Simulation summary

Q: What does HISS give for a vanadium substitutional on hafnium in a sheet of HfTaS2Se2 (site fraction 1/6)?
A: The computed widest gap near the Fermi level is 0.948 eV, the computed gap between filled and empty levels is 0.948 eV, the net spin moment of the cell is 1 μB and the largest spin moment on one atom is 2.484 μB.